Computed values

Crystal	System	Method	Remark	Result
elementary step SiH2Cl* → SiH2* + Cl* on Si-terminated MoSi2(10-11) (hexagonal phase)	-	harmonic transition-state theory on optB88-vdW//rev-vdW-DF2	the same calculation in rev-vdW-DF2 missed its lab check on barriers; a pose with a barely broken bond is lower; the path may rise further; only an estimate, as no saddle converged	log10 of the rate constant of the forward reaction in s⁻¹ at 200 °C 11.7; log10 of the rate constant of the forward reaction in s⁻¹ at 300 °C 11.8; log10 of the rate constant of the forward reaction in s⁻¹ at 400 °C 11.8
otherwise H-passivated (110) surface of Si	band of the Si-H stretch of SiH bonded to Ge and two Si (one mode per cell) at the reacting site after the step SiH2Cl2(g) → SiHCl2* + H* (at two bonded surface atoms (bare Ge and bare Ge)), cell covering 1.3 square nanometres	PBEsol	the product may have lower forms	wave number (harmonic) 2096 cm⁻¹